{"formula": "dissociative electron capture by gaseous GeH2FCl to give GeH2F + Cl⁻", "xc": "B2GP-PLYP-D3(BJ)//ωB97X-D3(BJ)", "remark": "not checked against measurements", "thermochemical threshold energy at 0 K [eV]": 0.66}
{"formula": "β-Si3N4(0001) with 6.0 NH2 and 6.0 NH per nm²", "case": "etch step (*N)2(*NH)Zr(NH2) + HF(g) → (*N)2(*NH)ZrF + NH3(g) (HF replacing NH2; Zr in place of the reacting Si atom; the site also has a dative bond to *NH), 1.50 nm² cell", "xc": "transition-state theory on rev-vdW-DF2//r2SCAN+rVV10", "remark": "r2SCAN+rVV10 missed its lab check on barriers; a barrierless path may exist; a higher saddle may lie on the way; the products lie above the transition state; the saddle covers only a later part of the step; the saddle may be that of another motion", "log10 of the rate constant of crossing the barrier in s⁻¹ (from the start of the path, 25 °C)": 8.4, "log10 of the rate constant of crossing the barrier in s⁻¹ (from the start of the path, 250 °C)": 10.3, "log10 of the rate constant of crossing the barrier in s⁻¹ (from the start of the path, 600 °C)": 11.3}
{"formula": "parallel-stacked bilayer MoS2 in AbA BcB registry", "case": "sites lettered from the bottom, anions in capitals, doped by two symmetric gates, carriers at 300 K, atoms held fixed, steps are vacuum above minus below, each extrapolated to the plane midway between the outermost atoms", "xc": "rev-vdW-DF2", "remark": "the same calculation in r2SCAN+rVV10 missed its lab check", "electrostatic potential step with 3×10¹³ electrons per cm² [mV]": -22.8}
{"formula": "4H-SiC", "sg": "P6_3mc", "case": "Cr atom occupying a C lattice site (Cr_C), 4H polytype, quasi-cubic (k) C site, charge +1, 3 unpaired electrons, Cr relaxed off the site, like an interstitial beside a vacancy", "xc": "DFT (r2SCAN)", "on-site force constant of Cr (softest direction) [eV/Å²]": 13.9, "on-site force constant of Cr (intermediate direction) [eV/Å²]": 27.3, "on-site force constant of Cr (stiffest direction) [eV/Å²]": 27.6}
{"formula": "a-InGaO (In:Ga = 1:1)", "case": "O atom (bonded to 2 In and 2 Ga; 3.29 Å from the defect) at interstitial H (charge +1; as a hydroxyl; nearest metals Ga at 2.5 Å, Ga at 2.7 Å, In at 2.7 Å, In at 2.7 Å and Ga at 2.8 Å)", "xc": "HSE06 on r2SCAN geometries", "remark": "such values missed their lab check; a learned potential made the glass; the sign means little, as η is near 1", "quadrupole coupling C_Q of ¹⁷O [MHz]": 2.31}
{"formula": "Cu", "sg": "Fm-3m", "case": "freestanding (111) thin film (t = 3.92 nm), 19 atomic layers, 300 K, current along [1-21]", "xc": "RPBE on rescaled r2SCAN geometries", "remark": "not checked against measurements", "ballistic conductance per width (Fermi level shifted by -0.2 eV) [G₀/nm]": 52.5, "ballistic conductance per width (Fermi level shifted by -0.1 eV) [G₀/nm]": 53.1, "ballistic conductance per width (Fermi level shifted by +0.1 eV) [G₀/nm]": 53.7, "ballistic conductance per width (Fermi level shifted by +0.2 eV) [G₀/nm]": 53.8}
{"formula": "otherwise H-terminated Si(110)", "case": "reaction GeH3SiH3(g) → GeH3* + SiH3* (dissociative adsorption) at two bonded surface atoms (bare Si and bare Si), 1.25 nm² cell", "xc": "r2SCAN+rVV10", "change in the cell's outward dipole (at the transition state, from the surface before the step) [e Å]": 0.03, "Hirshfeld charge of the reacting Ge atom (at the transition state) [e]": 0.16, "change in the cell's outward dipole (with the products adsorbed, from the surface before the step) [e Å]": 0.04}
{"formula": "InGaZnO4 in a low-density amorphous state at 5.24 g/cm³", "case": "Ga atom (bonded to 4 O; 3.15 Å from the defect) at an O vacancy (charge +2; the missing O was bonded to 1 In and 2 Zn; nearest metals Zn at 2.2 Å, In at 2.4 Å, Zn at 3.0 Å, Ga at 3.1 Å and Ga at 3.2 Å)", "xc": "DFT (r2SCAN)", "remark": "not checked against measurements; a learned potential made the glass; without the cell's charged background, about 0.2 eV higher per unit of positive charge; with the core hole its sign may differ", "initial-state Ga 1s binding-energy shift (relative to its element's mean in the defect-free film) [eV]": 0.14, "initial-state Ga 1s binding-energy shift (relative to the same atom without the defect) [eV]": 0.49}
{"formula": "the reaction CNH2* → CNH* + H* on N/Ti-terminated TiN(100)", "xc": "rev-vdW-DF2", "remark": "not checked against measurements", "reaction energy (each species adsorbed separately) [eV]": 0.28}
{"formula": "gaseous Ru(CO)5", "case": "name: pentacarbonylruthenium", "xc": "ωB97X-D3(BJ)", "Ru-C distance (center to ligand) [Å]": 1.947, "smallest C-Ru-C angle [degrees]": 90, "largest C-Ru-C angle [degrees]": 180}
{"formula": "Re-Al compound Re2Al", "sg": "I4/mmm", "case": "Re on the Al site (Re_Al)", "xc": "LAK + defect scattering theory", "remark": "not checked against measurements", "residual resistivity in the dilute limit (averaged over directions) [μΩ cm per at.%]": 24.6}
{"formula": "Al-Ti compound Al3Ti", "sg": "I4/mmm", "case": "freestanding (001) thin film (t = 1.93 nm), D022 structure, 9 atomic layers, both faces Al-terminated, 300 K, current along [010]", "xc": "PBEsol on rescaled r2SCAN geometries", "remark": "not checked against measurements", "ballistic conductance per width [G₀/nm]": 8.29, "ballistic conductance per cross-sectional area [×10¹⁵ S/m²]": 0.334, "ratio to the bulk's ballistic conductance per area": 0.608, "ratio to the bulk's conductivity (at the same constant relaxation time)": 0.491}
{"formula": "bare Mo(110) compared with AlN(0001) terminated on its top Al atoms by NH2 (three sites in four) and NH3 (one site in four)", "case": "initial uptake of MoCl5 after the inhibitor acetylacetone (enol) (100 Pa; a layer with a one-molecule gap in each cell wherever it stays), precursor at 10 Pa", "xc": "transition-state theory on r2SCAN+rVV10 (no better than guessing on published processes)", "remark": "this method missed its lab check on sticking probabilities; first steps on ideal surfaces, not a film's selectivity; this approach missed its lab check on selectivity; uptake on AlN may be too low; uptake on Mo(110) may be too high", "log10 of the uptake rate on Mo(110) over that on AlN (250 °C)": 3.2, "log10 of the uptake rate on Mo(110) over that on AlN (400 °C)": 3.6, "log10 of the uptake rate on Mo(110) over that on AlN (550 °C)": 3.8}
{"formula": "CCHCHCHC* dissociation into CHCHCHC* and C* on the Ru/Si-terminated (110) surface of CsCl-type RuSi", "xc": "rev-vdW-DF2", "remark": "this method missed its lab check", "activation barrier from the adsorbed reactant [eV]": 1.66}
{"formula": "gas-phase dissociation SbH2(SMe)⁺ → SbH2 + SMe⁺", "xc": "ωB97M-V//ωB97X-D3(BJ)", "remark": "not checked against measurements", "dissociation energy at 0 K [eV]": 2.99}
{"formula": "0.25 ML O(fcc)/Ir(111)-(2×2)", "case": "Cl atom (bonded to Ti, and to Ir of the surface; one of 2 alike) of intact adsorbed TiCl4, coverage 0.98 per nm²", "xc": "r2SCAN ΔSCF on r2SCAN+rVV10 geometries", "remark": "not checked against measurements", "core-level Cl 2p3/2 binding-energy shift (relative to Cl bonded to Ti in gaseous TiCl4, after adding the adsorbate-free surface's work function) [eV]": -2.25, "initial-state part of the Cl 2p3/2 shift (relative to Cl bonded to Ti in gaseous TiCl4, after adding the adsorbate-free surface's work function) [eV]": 0.29, "final-state (screening) part of the Cl 2p3/2 shift (relative to Cl bonded to Ti in gaseous TiCl4, after adding the adsorbate-free surface's work function) [eV]": -2.54}
{"formula": "surface reaction cyclo[CCHCH2CH(O)CHCH](ads) → cyclo[CCHCHCH(O)CHCH](ads) + H(ads) on Ru(10-15)", "xc": "r2SCAN+rVV10//rev-vdW-DF2", "remark": "not checked against measurements", "reaction energy (each species adsorbed separately) [eV]": -0.58}
{"formula": "Ti on N's site in free-standing monolayer h-BN", "xc": "r2SCAN+rVV10 + spin-orbit coupling", "remark": "the same atoms are lower as another defect; such values missed their lab check", "transition level above valence band (+2/+1) [eV]": -1.12, "transition level relative to the vacuum level (+2/+1) [eV]": -7.16, "transition level above valence band (+1/0) [eV]": 1.33, "transition level relative to the vacuum level (+1/0) [eV]": -4.71, "transition level above valence band (0/-1) [eV]": 3.82, "transition level relative to the vacuum level (0/-1) [eV]": -2.22}
{"formula": "H⁻ + ReH2⁺ ion-pair channel of gas-phase ReH3 under electron impact", "xc": "PBE0-D3(BJ)//ωB97X-D3(BJ)", "remark": "not checked against measurements; a ground state's spin is unsure", "thermochemical threshold energy at 0 K [eV]": 9.56}
{"formula": "alpha-quartz SiO2", "sg": "P3221", "case": "Re on Si's site", "xc": "DD-RSH-CAM", "remark": "spin-orbit coupling matters here, and is left out; less sure for a partly filled d or f shell; the carriers may be the host's own; a charge may not be stable; the host's gap may be too wide", "transition level above valence band (+3/+2) [eV]": 1.15, "transition level below conduction band (+3/+2) [eV]": 9.77}
{"formula": "a-InGaZnO (In:Ga:Zn = 3:1:2)", "case": "O atom (bonded to 4 In; 3.99 Å from the defect) at interstitial H (charge +1; as a hydroxyl; nearest metals Ga at 2.4 Å, In at 2.6 Å, In at 2.6 Å, Zn at 2.7 Å and In at 2.8 Å)", "xc": "LAK on r2SCAN geometries", "remark": "such values missed their lab check; a learned potential made the glass", "quadrupole coupling C_Q of ¹⁷O [MHz]": 2.98}
{"formula": "SiO2 on 3C-SiC(001)", "case": "Si atom (bonded to 1 H at 1.44 Å, 1 O at 1.61 Å and 2 C at 1.85 Å; 0.8 Å into the 3C-SiC from the interface) in a stack", "xc": "r2SCAN ΔSCF on HSE06 geometries", "remark": "atoms' shifts narrowly missed their lab check; one small model of the interface; the frozen core made Si's shifts 12% too large in test molecules", "core-level Si 2p binding-energy shift (relative to the mean line inside the 3C-SiC) [eV]": -0.01}
{"formula": "β1-PdZn", "case": "r2SCAN structure", "xc": "hybrid DFT (HSE06)", "ballistic conductance per area (across the (001) plane) [×10¹⁵ S/m²]": 0.918, "ballistic conductance per area (across the (100) plane) [×10¹⁵ S/m²]": 0.612, "ballistic conductance per area (across the (110) plane) [×10¹⁵ S/m²]": 0.521, "ballistic conductance per area (across the (101) plane) [×10¹⁵ S/m²]": 0.693, "ballistic conductance per area (across the (111) plane) [×10¹⁵ S/m²]": 0.655}
{"formula": "beta-Ga2O3", "sg": "C2/m", "case": "Mo on Ga's site, charge +3, on the Ga site with 4 O at 1.84 to 1.87 Å, atom: O with 1 Mo at 1.75 Å and 2 Ga at 2.20 to 2.21 Å, 1.8 Å from the defect", "xc": "PBEsol ΔSCF on r2SCAN geometries", "remark": "such values missed their lab check; less sure, as charge may have moved towards the hole", "core-level O 1s binding-energy shift (relative to the same site in the perfect crystal) [eV]": 2.35, "core-level O 1s binding-energy shift (relative to the mean over O's sites in the perfect crystal) [eV]": 2.13}